| crystal | system | functional | remark | mean energy of the lowest majority-spin Ce f level in the conduction band (above the valence band edge) [eV] | bottom of the lowest majority-spin Ce f level in the conduction band (above the valence band edge) [eV] | top of the lowest majority-spin Ce f level in the conduction band (above the valence band edge) [eV] | filling of the lowest majority-spin Ce f level in the conduction band [%] | share on Ce of the lowest majority-spin Ce f level in the conduction band [%] |
|---|---|---|---|---|---|---|---|---|
| InGaZnO$_4$ (R3m) containing 3.1×10²¹ cm⁻³ of Ce_In defects (25% of In sites) | crystal with Ga and Zn in separate layers, periodic array of neutral dopants, at the undoped r2SCAN lattice, no spin-orbit coupling | r2SCAN | not checked against measurements; dopant states pin the Fermi level, so the carrier count is an estimate | 2.87 | 2.82 | 2.88 | 79 | 98 |